Computed values

We ran PBEsol, for its lowest face on tetragonal KCu2S2 [I4/mmm] and found that its surface energy γ is 0.33 J/m2 and its WF is 2.00 eV.